DFT-r2SCAN predicts that an O atom (bonded to 1 In and 3 Zn; 2.99 Å from the defect) at an O vacancy (charge +2; the missing O was bonded to 2 In and 1 Zn; nearest metals In at 2.4 Å, In at 2.4 Å, Zn at 2.7 Å, Zn at 3.0 Å and Zn at 3.4 Å) in amorphous In-Zn oxide (In:Zn = 1:3) (remark: not checked against measurements; a learned potential made the glass; without the cell's charged background, about 0.2 eV higher per unit of positive charge; with the core hole its sign may differ) has an initial-state O 1s binding energy relative to the average for oxygen in the defect-free film of -0.14 eV and an O 1s binding energy shift in the initial-state approximation, relative to the same atom without the defect of -0.25 eV.
DFT-r2SCAN predicts that an O atom (bonded to 1 Ga and 3 Zn; 3.86 Å from the defect) at an O vacancy (charge +2; the missing O was bonded to 4 Zn; nearest metals Zn at 2.2 Å, Zn at 2.6 Å, Zn at 2.8 Å, Ga at 3.1 Å and Zn at 3.3 Å) in a-Ga-Zn-O (cation ratio Ga:Zn = 1:2) (remark: not checked against measurements; a learned potential made the glass; includes a lasting rearrangement of the glass; without the cell's charged background, about 0.2 eV higher per unit of positive charge; with the core hole its sign may differ) has an initial-state O 1s binding energy relative to the average for oxygen in the defect-free film of 1.28 eV and an O 1s binding energy shift in the initial-state approximation, relative to the same atom without the defect of 0.23 eV.
DFT-r2SCAN gives an O atom (bonded to 1 In and 2 Ga; 3.55 Å from the defect) at interstitial H (charge +1; as a hydroxyl; nearest metals Ga at 2.4 Å, Ga at 2.4 Å, Ga at 2.8 Å, Zn at 2.9 Å and Ga at 3.0 Å) in a-In–Ga–Zn–O with cation ratio In:Ga:Zn = 1:4:1 (remark: not checked against measurements; a learned potential made the glass; without the cell's charged background, about 0.2 eV higher per unit of positive charge; with the core hole its sign may differ) an initial-state O 1s binding energy relative to the average for oxygen in the defect-free film of 0.14 eV and an O 1s binding energy shift in the initial-state approximation, relative to the same atom without the defect of -0.08 eV.
DFT-r2SCAN predicts that an O atom (bonded to 3 In and 1 Ga; 3.42 Å from the defect) at an O vacancy (charge +2; the missing O was bonded to 3 In; nearest metals In at 2.2 Å, In at 2.3 Å, In at 2.4 Å, Ga at 3.6 Å and Ga at 3.8 Å) in a-In-Ga-O (cation ratio In:Ga = 3:1) (remark: not checked against measurements; a learned potential made the glass; includes a lasting rearrangement of the glass; without the cell's charged background, about 0.2 eV higher per unit of positive charge; with the core hole its sign may differ) has an initial-state O 1s binding energy relative to the average for oxygen in the defect-free film of 0.35 eV and an O 1s binding energy shift in the initial-state approximation, relative to the same atom without the defect of 0.30 eV.
DFT-r2SCAN predicts that an O atom (bonded to 2 In and 1 Ga; 2.65 Å from the defect) at an O vacancy holding one H (charge -1; as H on metal; the missing O was bonded to 2 In and 2 Ga; nearest metals In at 1.6 Å, In at 2.0 Å, Ga at 2.2 Å, Ga at 3.0 Å and Ga at 3.3 Å) in a-In-Ga-O (cation ratio In:Ga = 2:1) (remark: not checked against measurements; a learned potential made the glass; it may ionize in a larger cell; metals trap two of the electrons, and in HSE06 such forms are almost never as stable as charge +1; includes a lasting rearrangement of the glass; without the cell's charged background, about 0.2 eV higher per unit of positive charge; with the core hole its sign may differ) has an initial-state O 1s binding energy relative to the average for oxygen in the defect-free film of -0.34 eV and an O 1s binding energy shift in the initial-state approximation, relative to the same atom without the defect of -0.15 eV.
DFT-r2SCAN predicts that an O atom (bonded to 1 In, 1 Ga and 2 Zn; 3.17 Å from the defect) at an O vacancy (charge 0; the missing O was bonded to 2 In and 2 Zn; nearest metals Zn at 1.6 Å, Zn at 1.7 Å, In at 2.0 Å, In at 2.3 Å and Ga at 3.3 Å) in a-In–Ga–Zn–O with cation ratio In:Ga:Zn = 5:1:3 (remark: not checked against measurements; a learned potential made the glass; the structure isn't a minimum in HSE06; with the core hole its sign may differ) has an initial-state O 1s binding energy relative to the average for oxygen in the defect-free film of 0.77 eV and an O 1s binding energy shift in the initial-state approximation, relative to the same atom without the defect of -0.06 eV.
DFT-r2SCAN predicts that an O atom (bonded to 1 In and 2 Ga; 3.96 Å from the defect) at an O vacancy holding one H (charge +1; as H on metal; the missing O was bonded to 2 In and 2 Ga; nearest metals Ga at 1.9 Å, In at 2.1 Å, In at 2.3 Å, Ga at 2.5 Å and Ga at 3.7 Å) in a-In-Ga-O (cation ratio In:Ga = 1:2) (remark: not checked against measurements; a learned potential made the glass; the structure isn't a minimum in HSE06; without the cell's charged background, about 0.2 eV higher per unit of positive charge; with the core hole its sign may differ) has an initial-state O 1s binding energy relative to the average for oxygen in the defect-free film of 0.05 eV and an O 1s binding energy shift in the initial-state approximation, relative to the same atom without the defect of 0.43 eV.
DFT-r2SCAN predicts that an O atom (bonded to 2 In and 2 Zn; to 2 In and 1 Zn without the defect; 3.44 Å from the defect) at an O vacancy with one H 4.2 Å away (charge +1; as H on metal; the missing O was bonded to 3 In and 1 Zn; the metals nearest to the vacant site are In at 2.0 Å, In at 2.3 Å, In at 2.5 Å, Zn at 2.6 Å and Zn at 2.6 Å) in a-In-Zn-O (cation ratio In:Zn = 1:1) (remark: not checked against measurements; a learned potential made the glass; without the cell's charged background, about 0.2 eV higher per unit of positive charge; with the core hole its sign may differ) has an initial-state O 1s binding energy relative to the average for oxygen in the defect-free film of 0.02 eV and an O 1s binding energy shift in the initial-state approximation, relative to the same atom without the defect of 0.42 eV.
DFT-r2SCAN predicts that an O atom (bonded to 2 In and 1 Ga; 2.79 Å from the defect) at interstitial H (charge -1; as H on metal; nearest metals In at 1.7 Å, In at 2.0 Å, In at 3.1 Å, In at 3.5 Å and Ga at 3.7 Å) in a-In–Ga–Zn–O with cation ratio In:Ga:Zn = 10:1:1 (remark: not checked against measurements; a learned potential made the glass; usually not the lowest form at this charge; without the cell's charged background, about 0.2 eV higher per unit of positive charge; with the core hole its sign may differ) has an initial-state O 1s binding energy relative to the average for oxygen in the defect-free film of -0.52 eV and an O 1s binding energy shift in the initial-state approximation, relative to the same atom without the defect of -0.37 eV.
DFT-r2SCAN gives an O atom (bonded to 2 Ga and 1 Zn; 2.91 Å from the defect) at an O vacancy holding one H (charge -1; as H on metal; the missing O was bonded to 2 Ga and 1 Zn; nearest metals Ga at 1.5 Å, Ga at 1.7 Å, Zn at 2.1 Å, Zn at 3.2 Å and Zn at 3.4 Å) in a-In–Ga–Zn–O with cation ratio In:Ga:Zn = 1:1:2 (remark: not checked against measurements; a learned potential made the glass; metals trap two of the electrons, and in HSE06 such forms are almost never as stable as charge +1; without the cell's charged background, about 0.2 eV higher per unit of positive charge; with the core hole its sign may differ) an initial-state O 1s binding energy relative to the average for oxygen in the defect-free film of -0.08 eV and an O 1s binding energy shift in the initial-state approximation, relative to the same atom without the defect of -0.12 eV.
DFT-r2SCAN gives an O atom (bonded to 3 In and 1 Zn; 3.52 Å from the defect) at an O vacancy (charge +2; the missing O was bonded to 2 In and 1 Zn; nearest metals Zn at 2.3 Å, In at 2.3 Å, In at 2.8 Å, In at 3.1 Å and In at 3.2 Å) in a-In–Ga–Zn–O with cation ratio In:Ga:Zn = 2:1:3 (remark: not checked against measurements; a learned potential made the glass; without the cell's charged background, about 0.2 eV higher per unit of positive charge; with the core hole its sign may differ) an initial-state O 1s binding energy relative to the average for oxygen in the defect-free film of 0.63 eV and an O 1s binding energy shift in the initial-state approximation, relative to the same atom without the defect of 0.15 eV.
DFT-r2SCAN gives an O atom (bonded to 1 In and 2 Zn; to 2 In and 2 Zn without the defect; 3.98 Å from the defect) at interstitial H (charge -1; as a hydroxyl; nearest metals Zn at 2.6 Å, Zn at 2.7 Å, In at 3.0 Å, Ga at 3.5 Å and In at 3.8 Å) in amorphous InGaZnO4 of low density (4.75 g/cm³) (remark: not checked against measurements; a learned potential made the glass; the structure isn't a minimum in HSE06; metals trap two of the electrons, and in HSE06 such forms are almost never as stable as charge +1; includes a lasting rearrangement of the glass; without the cell's charged background, about 0.2 eV higher per unit of positive charge; with the core hole its sign may differ) an initial-state O 1s binding energy relative to the average for oxygen in the defect-free film of -0.35 eV and an O 1s binding energy shift in the initial-state approximation, relative to the same atom without the defect of -0.20 eV.
DFT-r2SCAN predicts that an O atom (bonded to 2 In and 2 Zn; 3.44 Å from the defect) at an O vacancy (charge 0; the missing O was bonded to 2 Ga and 1 Zn; nearest metals Ga at 1.3 Å, Zn at 1.9 Å, Ga at 2.7 Å, Zn at 2.8 Å and In at 3.4 Å) in amorphous In-Ga-Zn oxide (In:Ga:Zn = 2:1:2) (remark: not checked against measurements; a learned potential made the glass; includes a lasting rearrangement of the glass; with the core hole its sign may differ) has an initial-state O 1s binding energy relative to the average for oxygen in the defect-free film of -0.31 eV and an O 1s binding energy shift in the initial-state approximation, relative to the same atom without the defect of -0.17 eV.
DFT-r2SCAN predicts that an O atom (bonded to 2 Ga and 1 Zn; 3.69 Å from the defect) at interstitial H (charge -1; as H on metal; nearest metals Zn at 1.6 Å, Ga at 1.8 Å, Zn at 2.4 Å, Ga at 3.0 Å and Zn at 3.1 Å) in a-Ga-Zn-O (cation ratio Ga:Zn = 1:1) (remark: not checked against measurements; a learned potential made the glass; usually not the lowest form at this charge; without the cell's charged background, about 0.2 eV higher per unit of positive charge; with the core hole its sign may differ) has an initial-state O 1s binding energy relative to the average for oxygen in the defect-free film of -0.18 eV and an O 1s binding energy shift in the initial-state approximation, relative to the same atom without the defect of -0.39 eV.
DFT-r2SCAN predicts that an O atom (bonded to 4 In; 3.10 Å from the defect) at interstitial H (charge +1; as a hydroxyl; nearest metals In at 2.7 Å, Zn at 2.7 Å, In at 2.8 Å, In at 2.9 Å and In at 3.2 Å) in a-In-Zn-O (cation ratio In:Zn = 5:1) (remark: not checked against measurements; a learned potential made the glass; includes a lasting rearrangement of the glass; without the cell's charged background, about 0.2 eV higher per unit of positive charge; with the core hole its sign may differ) has an initial-state O 1s binding energy relative to the average for oxygen in the defect-free film of -0.35 eV and an O 1s binding energy shift in the initial-state approximation, relative to the same atom without the defect of -0.10 eV.
DFT-r2SCAN predicts that an O atom (bonded to 2 In and 2 Zn; 2.69 Å from the defect) at an O vacancy with two H 4.1 and 4.2 Å away (charge 0; as two H on metals; the missing O was bonded to 4 In; the metals nearest to the vacant site are In at 2.3 Å, In at 2.6 Å, In at 2.6 Å, In at 2.8 Å and Zn at 3.0 Å) in amorphous In-Zn oxide (In:Zn = 1:2) (remark: not checked against measurements; a learned potential made the glass; with the core hole its sign may differ) has an initial-state O 1s binding energy relative to the average for oxygen in the defect-free film of -0.12 eV and an O 1s binding energy shift in the initial-state approximation, relative to the same atom without the defect of 0.03 eV.
DFT-r2SCAN predicts that an O atom (bonded to 3 In and 1 Zn; 2.67 Å from the defect) at interstitial H (charge -1; as H on metal; nearest metals In at 1.8 Å, Zn at 2.2 Å, Zn at 2.5 Å, In at 2.7 Å and In at 3.0 Å) in a-In-Zn-O (cation ratio In:Zn = 2:1) (remark: not checked against measurements; a learned potential made the glass; usually not the lowest form at this charge; includes a lasting rearrangement of the glass; without the cell's charged background, about 0.2 eV higher per unit of positive charge; with the core hole its sign may differ) has an initial-state O 1s binding energy relative to the average for oxygen in the defect-free film of 0.05 eV and an O 1s binding energy shift in the initial-state approximation, relative to the same atom without the defect of -0.06 eV.
DFT-r2SCAN gives an O atom (bonded to 2 Ga and 2 Zn; 3.36 Å from the defect) at interstitial H (charge -1; as a hydroxyl; nearest metals Ga at 2.4 Å, Ga at 2.6 Å, Zn at 2.6 Å, Ga at 2.7 Å and Zn at 2.9 Å) in a-Ga-Zn-O (cation ratio Ga:Zn = 5:1) (remark: not checked against measurements; a learned potential made the glass; metals trap two of the electrons; includes a lasting rearrangement of the glass; without the cell's charged background, about 0.2 eV higher per unit of positive charge; with the core hole its sign may differ) an initial-state O 1s binding energy relative to the average for oxygen in the defect-free film of 0.06 eV and an O 1s binding energy shift in the initial-state approximation, relative to the same atom without the defect of 0.15 eV.
DFT-r2SCAN gives an O atom (bonded to 2 Ga and 1 Zn; 2.84 Å from the defect) at an O vacancy with one H 3.8 Å away (charge -1; as H on metal; the missing O was bonded to 3 Ga; the metals nearest to the vacant site are Ga at 1.4 Å, In at 2.1 Å, Zn at 2.4 Å, Ga at 3.3 Å and Ga at 3.4 Å) in amorphous In-Ga-Zn oxide (In:Ga:Zn = 1:3:2) (remark: not checked against measurements; a learned potential made the glass; metals trap two of the electrons, and in HSE06 such forms are almost never as stable as charge +1; without the cell's charged background, about 0.2 eV higher per unit of positive charge; with the core hole its sign may differ) an initial-state O 1s binding energy relative to the average for oxygen in the defect-free film of -0.26 eV and an O 1s binding energy shift in the initial-state approximation, relative to the same atom without the defect of -0.40 eV.
DFT-r2SCAN predicts that an O atom (bonded to 4 Zn; 2.97 Å from the defect) at an O vacancy holding one H (charge +1; as H on metal; the missing O was bonded to 1 Ga and 3 Zn; nearest metals Zn at 1.9 Å, Ga at 2.0 Å, Zn at 2.0 Å, Zn at 2.4 Å and Zn at 3.1 Å) in amorphous Ga-Zn oxide (Ga:Zn = 1:5) (remark: not checked against measurements; a learned potential made the glass; without the cell's charged background, about 0.2 eV higher per unit of positive charge; with the core hole its sign may differ) has an initial-state O 1s binding energy relative to the average for oxygen in the defect-free film of -0.11 eV and an O 1s binding energy shift in the initial-state approximation, relative to the same atom without the defect of 0.42 eV.
DFT-r2SCAN gives an O atom (bonded to 2 Ga and 1 Zn; 1.99 Å from the defect) at interstitial H (charge -1; as a hydroxyl; nearest metals Zn at 2.3 Å, Zn at 2.4 Å, Ga at 2.5 Å, Ga at 2.6 Å and Zn at 2.7 Å) in a-In–Ga–Zn–O with cation ratio In:Ga:Zn = 2:3:1 (remark: not checked against measurements; a learned potential made the glass; metals trap two of the electrons, and in HSE06 such forms are almost never as stable as charge +1; without the cell's charged background, about 0.2 eV higher per unit of positive charge; with the core hole its sign may differ) an initial-state O 1s binding energy relative to the average for oxygen in the defect-free film of -0.18 eV and an O 1s binding energy shift in the initial-state approximation, relative to the same atom without the defect of -0.19 eV.
DFT-r2SCAN predicts that an O atom (bonded to 1 Ga and 3 Zn; 3.35 Å from the defect) at an O vacancy holding one H (charge +1; as H on metal; the missing O was bonded to 1 Ga and 3 Zn; nearest metals Zn at 1.8 Å, Zn at 1.8 Å, Zn at 2.7 Å, Zn at 2.9 Å and Ga at 2.9 Å) in a-In–Ga–Zn–O with cation ratio In:Ga:Zn = 1:3:6 (remark: not checked against measurements; a learned potential made the glass; includes a lasting rearrangement of the glass; without the cell's charged background, about 0.2 eV higher per unit of positive charge; with the core hole its sign may differ) has an initial-state O 1s binding energy relative to the average for oxygen in the defect-free film of 0.75 eV and an O 1s binding energy shift in the initial-state approximation, relative to the same atom without the defect of 0.15 eV.
DFT-r2SCAN predicts that an O atom (bonded to 1 In, 1 Ga and 1 Zn; 2.57 Å from the defect) at an O vacancy holding two H (charge +2; as one H on metal and a hydroxyl; the missing O was bonded to 2 In, 1 Ga and 1 Zn; nearest metals Zn at 1.8 Å, Ga at 1.9 Å, In at 2.8 Å, In at 2.8 Å and In at 3.2 Å) in a-In–Ga–Zn–O with cation ratio In:Ga:Zn = 3:2:1 (remark: not checked against measurements; a learned potential made the glass; without the cell's charged background, about 0.2 eV higher per unit of positive charge; with the core hole its sign may differ) has an initial-state O 1s binding energy relative to the average for oxygen in the defect-free film of 0.40 eV and an O 1s binding energy shift in the initial-state approximation, relative to the same atom without the defect of 0.10 eV.
DFT-r2SCAN predicts that an O atom (bonded to 3 In and 1 Ga; 3.98 Å from the defect) at an O vacancy with one H 3.9 Å away (charge -1; as H on metal; the missing O was bonded to 2 Ga and 1 Zn; the metals nearest to the vacant site are Ga at 1.3 Å, Ga at 2.1 Å, In at 2.1 Å, Ga at 3.3 Å and Ga at 3.4 Å) in a-In–Ga–Zn–O with cation ratio In:Ga:Zn = 1:2:1 (remark: not checked against measurements; a learned potential made the glass; metals trap two of the electrons, and in HSE06 such forms are almost never as stable as charge +1; without the cell's charged background, about 0.2 eV higher per unit of positive charge; with the core hole its sign may differ) has an initial-state O 1s binding energy relative to the average for oxygen in the defect-free film of -0.08 eV and an O 1s binding energy shift in the initial-state approximation, relative to the same atom without the defect of -0.06 eV.
DFT-r2SCAN gives an O atom (bonded to 2 Ga and 2 Zn; to 2 Ga and 1 Zn without the defect; 3.07 Å from the defect) at an O vacancy with one H 4.2 Å away (charge -1; as H on metal; the missing O was bonded to 1 In and 3 Zn; the metals nearest to the vacant site are Ga at 1.5 Å, In at 1.8 Å, Zn at 2.5 Å, Zn at 2.6 Å and Zn at 3.3 Å) in a-In–Ga–Zn–O with cation ratio In:Ga:Zn = 1:1:4 (remark: not checked against measurements; a learned potential made the glass; metals trap two of the electrons, and in HSE06 such forms are almost never as stable as charge +1; without the cell's charged background, about 0.2 eV higher per unit of positive charge; with the core hole its sign may differ) an initial-state O 1s binding energy relative to the average for oxygen in the defect-free film of 0.14 eV and an O 1s binding energy shift in the initial-state approximation, relative to the same atom without the defect of -0.05 eV.
DFT-r2SCAN predicts that an O atom (bonded to 3 Ga; 3.67 Å from the defect) at interstitial H (charge -1; as a hydroxyl; nearest metals Ga at 2.6 Å, In at 2.7 Å, Ga at 2.8 Å, Ga at 2.9 Å and Ga at 3.2 Å) in a-In-Ga-O (cation ratio In:Ga = 1:5) (remark: not checked against measurements; a learned potential made the glass; metals trap two of the electrons, and in HSE06 such forms are almost never as stable as charge +1; includes a lasting rearrangement of the glass; without the cell's charged background, about 0.2 eV higher per unit of positive charge; with the core hole its sign may differ) has an initial-state O 1s binding energy relative to the average for oxygen in the defect-free film of 0.28 eV and an O 1s binding energy shift in the initial-state approximation, relative to the same atom without the defect of 0.20 eV.
DFT-r2SCAN predicts that an O atom (bonded to 2 In and 1 Ga; 3.02 Å from the defect) at an O vacancy holding one H (charge -1; as H on metal; the missing O was bonded to 3 In and 1 Ga; nearest metals Ga at 1.5 Å, In at 2.4 Å, In at 2.4 Å, In at 2.5 Å and Ga at 3.6 Å) in a-In-Ga-O (cation ratio In:Ga = 1:1) (remark: not checked against measurements; a learned potential made the glass; it may ionize in a larger cell; metals trap two of the electrons, and in HSE06 such forms are almost never as stable as charge +1; without the cell's charged background, about 0.2 eV higher per unit of positive charge; with the core hole its sign may differ) has an initial-state O 1s binding energy relative to the average for oxygen in the defect-free film of -0.21 eV and an O 1s binding energy shift in the initial-state approximation, relative to the same atom without the defect of 0.02 eV.
DFT-r2SCAN predicts that an O atom (bonded to 1 In, 1 Ga and 1 Zn; to 2 In, 1 Ga and 1 Zn without the defect; 3.61 Å from the defect) at an O vacancy (charge +2; the missing O was bonded to 2 In and 1 Zn; nearest metals Zn at 2.2 Å, In at 2.3 Å, In at 2.4 Å, Zn at 2.7 Å and In at 3.0 Å) in a-In–Ga–Zn–O with cation ratio In:Ga:Zn = 3:1:2 (remark: not checked against measurements; a learned potential made the glass; includes a lasting rearrangement of the glass; without the cell's charged background, about 0.2 eV higher per unit of positive charge; with the core hole its sign may differ) has an initial-state O 1s binding energy relative to the average for oxygen in the defect-free film of 0.23 eV and an O 1s binding energy shift in the initial-state approximation, relative to the same atom without the defect of -0.13 eV.
DFT-r2SCAN gives an O atom (bonded to 3 In and 1 Zn; 3.18 Å from the defect) at an O vacancy holding one H (charge +1; as H on metal; the missing O was bonded to 3 In; nearest metals In at 2.1 Å, In at 2.3 Å, In at 2.5 Å, Zn at 3.4 Å and In at 3.5 Å) in a-In–Ga–Zn–O with cation ratio In:Ga:Zn = 5:1:6 (remark: not checked against measurements; a learned potential made the glass; without the cell's charged background, about 0.2 eV higher per unit of positive charge; with the core hole its sign may differ) an initial-state O 1s binding energy relative to the average for oxygen in the defect-free film of -0.25 eV and an O 1s binding energy shift in the initial-state approximation, relative to the same atom without the defect of 0.07 eV.
DFT-r2SCAN predicts that an O atom (bonded to 1 In, 2 Ga and 1 Zn; 3.57 Å from the defect) at interstitial H (charge +1; as a hydroxyl; nearest metals Ga at 2.4 Å, Ga at 2.6 Å, Ga at 2.8 Å, In at 3.1 Å and Zn at 3.1 Å) in a-In–Ga–Zn–O with cation ratio In:Ga:Zn = 2:1:1 (remark: not checked against measurements; a learned potential made the glass; without the cell's charged background, about 0.2 eV higher per unit of positive charge; with the core hole its sign may differ) has an initial-state O 1s binding energy relative to the average for oxygen in the defect-free film of 0.34 eV and an O 1s binding energy shift in the initial-state approximation, relative to the same atom without the defect of -0.02 eV.
DFT-r2SCAN predicts that an O atom (neighbours Zn at 1.93 Å (which has 4 O), Zn at 1.95 Å (4 O), Zn at 1.99 Å (4 O), Zn at 2.04 Å (3 O); 2.34 Å from the defect) at an O vacancy holding one H (charge -1; as H on metal; the missing O was bonded to 1 In and 3 Zn; nearest metals Zn at 1.6 Å, Zn at 1.9 Å, In at 2.1 Å, Zn at 2.5 Å and Zn at 3.1 Å) in a-In-Zn-O (cation ratio In:Zn = 1:5) (remark: not checked against measurements; a learned potential made the glass; it may ionize in a larger cell; metals trap two of the electrons, and in HSE06 such forms are almost never as stable as charge +1; without the cell's charged background, about 0.2 eV higher per unit of positive charge; with the core hole its sign may differ) has an initial-state O 1s binding energy relative to the average for oxygen in the defect-free film of -0.01 eV and an O 1s binding energy shift in the initial-state approximation, relative to the same atom without the defect of -0.39 eV.
DFT-r2SCAN gives an O atom (bonded to 1 Ga and 3 Zn; 3.83 Å from the defect) at an O vacancy (charge 0; the missing O was bonded to 3 Ga; nearest metals Ga at 1.6 Å, Ga at 1.7 Å, Zn at 3.4 Å, Zn at 3.4 Å and Ga at 3.5 Å) in a-Ga-Zn-O (cation ratio Ga:Zn = 2:1) (remark: not checked against measurements; a learned potential made the glass; includes a lasting rearrangement of the glass; with the core hole its sign may differ) an initial-state O 1s binding energy relative to the average for oxygen in the defect-free film of 0.44 eV and an O 1s binding energy shift in the initial-state approximation, relative to the same atom without the defect of 0.10 eV.